First-principles data

HSE run on Al2SbAs (P-4m2, no. 115) (remark: doubtful: it includes the strain energy of another functional's geometry) finished: energy of mixing from AlAs and AlSb in the F-43m structure = 39.91 meV/atom